Simulation summary

Calculations on the (100) surface of Ge11C in C2 (4.1 Å film) with DFT (r2SCAN) yield an average distance from each atom to its closest neighbor of 2.303 Å, a separation of the film's two opposite outermost atomic planes of 2.890 Å and a closest atom–atom distance of 1.978 Å. With DFT (r2SCAN), we obtain for the (100) face of Zn3Se2Te in I-4m2 (8.2 Å film) a CBM depth below vacuum of 3.52 eV. With DFT (r2SCAN), we obtain for substitutional O on the N site (site 2 of 4) in Ta3Nb4C3N4 in P3m1 (25% O) a density of states N(E) averaged over approximately EF ± 0.4 eV of 0.353 states/eV per atom. Calculations on the (001) face of YIr4Ga6 in I-42m (9.2 Å film) with HISS yield a calculated band gap Eg of 0.00 eV. With r²SCAN+D3(BJ)-ATM, we obtain for a neutral vacancy on the Sb sublattice in Ca4Sb2S in I-42d (28-atom cell, from the pure elements) an E_form of 4.24 eV. Calculations on substitutional P on the N site in K3N in P63/mcm (1 in 6) with DFT (r2SCAN) yield an energy of substitution of -2.10 eV. Calculations on Rb2KCu3AsP in R3m with MS1 yield an effective mass of electrons of 0.51 m_e. With GAM, we obtain for the (110) face of Ru2PtCuAl2 in P4/mmm (8.5 Å film) a density of states N(E) averaged over approximately EF ± 0.2 eV of 1.002 states/eV per atom. Calculations on substitutional Pd on the Si site in Co3Si in P63/mmc (1 in 6) with DFT (r2SCAN) yield a spin polarisation near the Fermi level of -61.64 % and a largest on-site spin moment of 1.704 μB. With DFT (r2SCAN), we obtain for substitutional H on the O site (4-fold site) in Zr3GeO8 in Fmm2 (1 in 16) a net μ_spin per cell of 1 μB and a largest on-site spin moment of 0.247 μB. With DFT (PBEsol), we obtain for the (11-20) face of Sc4Pt2AuAg in R-3m (7.0 Å film) a work function Φ of 3.63 eV. With DFT (r2SCAN), we obtain for the (110) face of LaZn4 in Cmcm (15.9 Å film) a work function Φ of 3.52 eV. Calculations on the (110) face of RuIrCuAl in P4mm (10.1 Å film) with HISS+SOC yield a work function Φ of 4.91 eV. With optB88-vdW, we obtain for MoReS3Se in Cm (remark: doubtful: it includes the strain energy of another functional's geometry) an enthalpy of formation of -0.69 eV per atom. With hybrid DFT (HSE06), we obtain for substitutional Na on the Sn site in NiAs-type PtSn (1 in 16) a density of states N(E) averaged over approximately EF ± 0.4 eV of 0.292 states/eV per atom. Calculations on Ru substituting for Li in LiNbO2 in P63/mmc (1 in 8) with hybrid DFT (HSE06) (remark: doubtful: it includes the strain energy of another functional's geometry) yield an energy of substitution of 6.86 eV.